Calculated properties

* AlN, Zn_Al–Ti_Al center, lowest formation energy configuration for each q: r2SCAN meta-GGA (remark: not checked against measurements) Ω_rel for q = +1 with EF at the valence-band maximum 6.2 Å3, relaxation volume (charge state +1, electron reservoir at the CBM) 12.9 Å3, biaxial strain coefficient of the formation energy ((001) plane, tensile strain positive) in charge state +1, Fermi energy at the valence-band maximum -112 meV/%, rate of change of the formation energy with uniaxial-stress tensile strain along [100], q = +1, Fermi energy at the valence band edge, lowest value over orientations -45 meV/%, maximum strain derivative of the defect formation energy over orientations, uniaxial tension along [100], charge state +1, Fermi level at the VBM -38 meV/%
* (101)-oriented α-cristobalite SiO2 with a single-silanol surface concentration of 4.9 × 10¹⁴ cm⁻², surface O atom (bonded to Si, and to V of the adsorbate; 0.1 Å above the adsorbate-free surface's top heavy atom) beside the adsorbed product of the step O-VOCl2* + NH3 → O-VOCl(NH2)* + HCl (earlier: VOCl3 binds at O-H and loses Cl as HCl), 0.61 nm⁻² coverage: PBEsol ΔSCF on r2SCAN+rVV10 geometries (remark: its lab check passed, but had no case like this; the product may have lower forms) O 1s binding energy (referenced to the vacuum level of the adsorbate-free surface, calibrated to one measured line) 537.54 eV, O 1s chemical shift referenced to the substrate's own O 1s line -0.40 eV
* titanium volume diffusion in crystalline fcc iridium: RPBE (remark: the same calculation in r2SCAN missed its lab check) sum of migration energy and any defect formation energy 4.15 eV
* amorphous InGaZnO_x (In/Ga/Zn molar ratio 1/2/1), O atom (bonded to 2 In and 2 Ga at 2.00 to 2.30 Å), defect-free, melt-quenched sample 8: r2SCAN with semicore states (remark: such values missed their lab check; a learned potential made the glass) C_Q(¹⁷O) 2.73 MHz
* Si, Te_Si–Ga_Si center, charge 0, spin 1/2, about C3v symmetry, nucleus: Te with 3 Si at 2.61 to 2.62 Å and 1 Ga at 2.72 Å, part of the defect, 2.61 Å from the atom with the most spin: r2SCAN on HSE06 geometries (remark: the cell is far too small for this state; sensitive to the k-mesh) Voronoi atomic spin population ρ 0.020 electrons
* indium zinc oxide (amorphous, 1 In per 2 Zn), In atom (bonded to 5 O; 3.57 Å from the defect) at an O vacancy (charge +2; the missing O was bonded to 1 In and 3 Zn; nearest metals Zn at 2.3 Å, In at 2.4 Å, Zn at 2.8 Å, Zn at 2.9 Å and Zn at 3.0 Å): LAK on r2SCAN geometries (remark: such values missed their lab check, which had only other elements; a learned potential made the glass) ¹¹⁵In quadrupolar coupling constant C_Q 241 MHz
* indium gallium oxide (amorphous, 1 In per 2 Ga), O atom (bonded to 1 In and 2 Ga at 1.84 to 2.12 Å) (the lower in coupling of 2 such), defect-free, melt-quenched sample 4: r2SCAN with semicore states (remark: such values missed their lab check; a learned potential made the glass) C_Q(¹⁷O) 4.77 MHz
* As at the Σ7 symmetric tilt grain boundary of bcc Mo with boundary plane (321) and tilt axis [-111], areal solute density 1/0.93 nm⁻²: r2SCAN meta-GGA (remark: not checked against measurements) energy change on moving the solute from a substitutional site in bulk Mo to its most stable site on either fracture surface -3.04 eV
* bare m-ZrO2(-111) surface, Br atom (bonded to 2 Zr of the surface) of reacted SiBr4 (split into Br3Si (on O and Zr) and Br (on Zr)), 0.75 nm⁻² coverage: r2SCAN on r2SCAN+rVV10 geometries (remark: other products may be lower) ground-state Bader charge of Br -0.69 e, Bader charge on Br in the core-hole state, including the charge of the hole 0.04 e, core-hole-induced increase in the adsorbate's Bader electron count (overestimates CT) 0.24
* indium gallium oxide (amorphous, 1 In per 5 Ga), Ga atom (neighbours O at 1.78, 1.85, 1.91 and 1.96 Å; nearest metal In at 3.10 Å; 1.64 Å from the defect) at an O vacancy (charge +2; the missing O was bonded to 3 Ga; nearest metals Ga at 1.6 Å, Ga at 2.4 Å, Ga at 3.1 Å, In at 3.3 Å and Ga at 3.6 Å): LAK ΔSCF on r2SCAN geometries (remark: not checked against measurements; a learned potential made the glass; includes a lasting rearrangement of the glass; without the cell's charged background, about 0.2 eV higher per unit of positive charge) Ga 2p binding energy relative to the average for gallium in the defect-free film 0.13 eV
* gas-phase oxygen transfer Ir(acac)(cod) + N2O → IrO(acac)(cod) + N2, acac: acetylacetonate, cod: 1,5-cyclooctadiene: ωB97M-V//ωB97X-D3(BJ) (remark: this method missed its lab check on activation energies; spin-contaminated; strong spin-orbit coupling is left out; a far lower saddle may exist) activation enthalpy at 298 K relative to the separated reactants on the singlet surface 144.3 kJ/mol
* BN (space group F-43m), C on B's site next to a vacancy of B, charge -1, spin 1/2, about Cs symmetry, nucleus: N with 3 B at 1.51 to 1.52 Å, with the most spin: PBEsol on HSE06 geometries a_iso(¹⁴N) 34.0 MHz, dipolar hyperfine coupling T of ¹⁴N (A∥ = A_iso + 2T) 24.5 MHz, CQ(¹⁴N) 0.83 MHz, Voronoi atomic spin population ρ 0.464 electrons